| Formula | Space group | Method | Remark | E<sub>form</sub> [eV/atom] |
|---|---|---|---|---|
| PtCuAl<sub>2</sub> | Cmme, no. 67 | MS1 | doubtful: it includes the strain energy of another functional's geometry | -0.71 |
| Na2CuAg3Cl6 | C2 | DFT-r2SCAN | - | -1.05 |
| In4BSb5 | Imm2 | rMS-RPBEl | doubtful: it includes the strain energy of another functional's geometry | 0.09 |
| Pt<sub>5</sub>Li | C2/m, no. 12 | DFT-HSE06 | - | -0.30 |